Computed values

r²SCAN gives antifluorite Ca2Ge (temperature: 900, doping: 20) an electron conductivity effective mass m*_c (n = 10²⁰ cm⁻³, T = 900 K) of 0.62 m0, a complexity factor (n-type, 10²⁰ carriers/cm³, 900 K) of 2.3, a maximum n-type power factor along the best axis at 900 K (τ = 10 fs) of 40.4 μW/(cm K²), a p-type conductivity mass at 900 K and a doping level of 10²⁰ cm⁻³ of 4.01 m0, a p-type Fermi surface complexity factor N_v*K* at 10²⁰ cm⁻³ and 900 K of 2.9 and a maximum p-type power factor along the best axis at 900 K (τ = 10 fs) of 67.2 μW/(cm K²).